Calculated properties

1. La2O2Te (space group No. 139): r²SCAN+rVV10 density 6.57 g/cm³, energy above competing phases -220 meV/atom, cohesive energy 6.67 eV/atom
2. orthorhombic Mo3Sc2O12: r²SCAN density 3.06 g/cm³, energy above competing phases -67 meV/atom, cohesive energy 6.14 eV/atom